tetragonal C2PdU2 in I4/mmm
functional: DFT (LDA)
single-crystal elastic constant C13: 133.4 GPa
single-crystal elastic constant C33: 287.7 GPa
single-crystal elastic constant C44: 44.61 GPa
highest spin magnetic moment among all atomic sites: 0.825 Bohr magnetons
VRH Poisson's ratio: 0.388
aggregate compressional wave velocity V_P: 4.160 km/s

hexagonal SbSc in P63/mmc
functional: DFT (r2SCAN)
single-crystal elastic constant C13: 48.11 GPa
single-crystal elastic constant C33: 137.3 GPa
single-crystal elastic constant C44: 61.21 GPa
VRH Poisson's ratio: 0.244
aggregate compressional wave velocity V_P: 4.906 km/s
transverse wave speed c_T in a polycrystalline solid: 2.854 km/s

rhombohedral LaS2Tl in R-3m
functional: optB88-vdW
single-crystal elastic constant C13: 30.50 GPa
single-crystal elastic constant C33: 63.49 GPa
single-crystal elastic constant C44: 24.83 GPa
VRH Poisson's ratio: 0.279
aggregate compressional wave velocity V_P: 3.626 km/s
transverse wave speed c_T in a polycrystalline solid: 2.009 km/s

tetragonal Bi2NiRuTi2 in I-42d
functional: DFT (r2SCAN)
single-crystal elastic constant C13: 91.08 GPa
single-crystal elastic constant C33: 208.7 GPa
single-crystal elastic constant C44: 47.84 GPa
VRH Poisson's ratio: 0.325
aggregate compressional wave velocity V_P: 4.547 km/s
transverse wave speed c_T in a polycrystalline solid: 2.316 km/s

rhombohedral Ca2InO6Sb in R3
functional: DFT (PBEsol)
single-crystal elastic constant C13: 92.30 GPa
single-crystal elastic constant C33: 169.9 GPa
single-crystal elastic constant C44: 64.14 GPa
VRH Poisson's ratio: 0.305
aggregate compressional wave velocity V_P: 6.491 km/s
transverse wave speed c_T in a polycrystalline solid: 3.438 km/s

rhombohedral LuOSi in R-3m
functional: DFT (PBEsol)
single-crystal elastic constant C13: 63.63 GPa
single-crystal elastic constant C33: 195.1 GPa
single-crystal elastic constant C44: 79.88 GPa
median optical transition energy E_med: 3.657 eV
VRH Poisson's ratio: 0.247
aggregate compressional wave velocity V_P: 5.311 km/s

Sc5HfMn4 in P4/mmm
functional: DFT (r2SCAN)
single-crystal elastic constant C13: 51.58 GPa
single-crystal elastic constant C33: 89.81 GPa
single-crystal elastic constant C44: 49.81 GPa
highest spin magnetic moment among all atomic sites: 3.977 Bohr magnetons
VRH Poisson's ratio: 0.265
aggregate compressional wave velocity V_P: 4.709 km/s

tetragonal ordered Ba0.25Ca0.75MgBiH in I4mm
functional: DFT (r2SCAN)
single-crystal elastic constant C13: 23.21 GPa
single-crystal elastic constant C33: 48.80 GPa
single-crystal elastic constant C44: 23.37 GPa
VRH Poisson's ratio: 0.240
aggregate compressional wave velocity V_P: 3.555 km/s
transverse wave speed c_T in a polycrystalline solid: 2.080 km/s

Y2PdMn3Ga4 in P-4m2
functional: DFT (PBEsol)
single-crystal elastic constant C13: 88.09 GPa
single-crystal elastic constant C33: 137.8 GPa
single-crystal elastic constant C44: 46.05 GPa
highest spin magnetic moment among all atomic sites: 3.255 Bohr magnetons
VRH Poisson's ratio: 0.349
aggregate compressional wave velocity V_P: 4.471 km/s

tetragonal BeN4Sc2Si in I-42m
functional: DFT (PBEsol)
single-crystal elastic constant C13: 135.1 GPa
single-crystal elastic constant C33: 256.0 GPa
single-crystal elastic constant C44: 38.57 GPa
VRH Poisson's ratio: 0.373
aggregate compressional wave velocity V_P: 8.167 km/s
transverse wave speed c_T in a polycrystalline solid: 3.672 km/s

hexagonal Ag2Ni7 in P-62m, at the lattice parameters of Ni7Cu2
functional: DFT (PBEsol)
single-crystal elastic constant C13: 203.2 GPa
single-crystal elastic constant C33: 578.6 GPa
single-crystal elastic constant C44: 22.58 GPa
highest spin magnetic moment among all atomic sites: 0.715 Bohr magnetons
VRH Poisson's ratio: 0.428
aggregate compressional wave velocity V_P: 5.977 km/s

rhombohedral TeZn in R3m
functional: DFT (r2SCAN)
single-crystal elastic constant C13: 26.05 GPa
single-crystal elastic constant C33: 99.30 GPa
single-crystal elastic constant C44: 20.96 GPa
VRH Poisson's ratio: 0.284
aggregate compressional wave velocity V_P: 3.844 km/s
transverse wave speed c_T in a polycrystalline solid: 2.109 km/s
experiment: TeZn (F-43m): Poisson's ratio = 0.3, longitudinal speed of sound = 3.8 km/s (298 K)

tetragonal CdPt2Sc in P4/mmm, at the lattice parameters of ScPt2Zn
functional: DFT (PBEsol)
single-crystal elastic constant C13: 178.2 GPa
single-crystal elastic constant C33: 387.5 GPa
single-crystal elastic constant C44: 96.18 GPa
VRH Poisson's ratio: 0.395

tetragonal InPd2Zr in P4/mmm
functional: DFT (r2SCAN)
single-crystal elastic constant C13: 93.25 GPa
single-crystal elastic constant C33: 162.2 GPa
single-crystal elastic constant C44: 27.74 GPa
VRH Poisson's ratio: 0.375
aggregate compressional wave velocity V_P: 4.169 km/s
transverse wave speed c_T in a polycrystalline solid: 1.866 km/s

tetragonal O4TeTl2 in I4/mmm
functional: DFT (r2SCAN)
single-crystal elastic constant C13: 30.68 GPa
single-crystal elastic constant C33: 35.68 GPa
single-crystal elastic constant C44: 5.27 GPa
VRH Poisson's ratio: 0.296

trigonal InTe2 in P-3m1
functional: DFT (r2SCAN)
single-crystal elastic constant C13: 35.47 GPa
single-crystal elastic constant C33: 67.37 GPa
single-crystal elastic constant C44: 8.54 GPa
VRH Poisson's ratio: 0.372
aggregate compressional wave velocity V_P: 3.136 km/s
transverse wave speed c_T in a polycrystalline solid: 1.416 km/s

rhombohedral ordered InSe0.5S0.5 in R3m
functional: rev-vdW-DF2
single-crystal elastic constant C13: 13.21 GPa
single-crystal elastic constant C33: 32.64 GPa
single-crystal elastic constant C44: 9.56 GPa
VRH Poisson's ratio: 0.271

tetragonal INiO3Sr2 in P4/nmm
functional: DFT (PBEsol)
single-crystal elastic constant C13: 16.43 GPa
single-crystal elastic constant C33: 29.04 GPa
single-crystal elastic constant C44: 11.32 GPa
highest spin magnetic moment among all atomic sites: 0.626 Bohr magnetons
VRH Poisson's ratio: 0.244
aggregate compressional wave velocity V_P: 3.469 km/s

rhombohedral Cl6LuNa3 in R-3
functional: DFT (PBEsol)
single-crystal elastic constant C13: 17.97 GPa
single-crystal elastic constant C33: 38.08 GPa
single-crystal elastic constant C44: 12.40 GPa
VRH Poisson's ratio: 0.309
aggregate compressional wave velocity V_P: 3.486 km/s
transverse wave speed c_T in a polycrystalline solid: 1.833 km/s

tetragonal Al8Fe4La in I4/mmm, pressure: 5 GPa
functional: DFT (PBEsol)
single-crystal elastic constant C13: 65.47 GPa
single-crystal elastic constant C33: 316.0 GPa
single-crystal elastic constant C44: 78.82 GPa
highest spin magnetic moment among all atomic sites: 1.421 Bohr magnetons
VRH Poisson's ratio: 0.228
aggregate compressional wave velocity V_P: 7.252 km/s

tetragonal GeMoN4Na2 in I-4
functional: hybrid DFT (HSE06)
single-crystal elastic constant C13: 64.38 GPa
single-crystal elastic constant C33: 106.6 GPa
single-crystal elastic constant C44: 58.02 GPa
VRH Poisson's ratio: 0.266
aggregate compressional wave velocity V_P: 5.946 km/s
transverse wave speed c_T in a polycrystalline solid: 3.360 km/s

tetragonal AsCoLa in I41md, at the lattice parameters of LaPtAs
functional: DFT (PBEsol)
single-crystal elastic constant C13: 40.41 GPa
single-crystal elastic constant C33: 93.18 GPa
single-crystal elastic constant C44: 30.14 GPa
highest spin magnetic moment among all atomic sites: 0.562 Bohr magnetons
VRH Poisson's ratio: 0.271
aggregate compressional wave velocity V_P: 3.688 km/s

Ti2CrIr2NiIn2 in P-4m2
functional: DFT (LDA)
single-crystal elastic constant C13: 189.1 GPa
single-crystal elastic constant C33: 250.8 GPa
single-crystal elastic constant C44: 97.20 GPa
highest spin magnetic moment among all atomic sites: 1.374 Bohr magnetons
spin-orbit-induced magnetic anisotropy energy (positive for an easy axis): -0.057 meV/atom
volumetric magnetocrystalline anisotropy K_mc (positive for easy axis, negative for easy plane): -0.624 MJ/m³

tetragonal Ca3Ga2O6 in I4/mmm
functional: DFT (PBEsol)
single-crystal elastic constant C13: 67.75 GPa
single-crystal elastic constant C33: 236.2 GPa
single-crystal elastic constant C44: 55.96 GPa
VRH Poisson's ratio: 0.353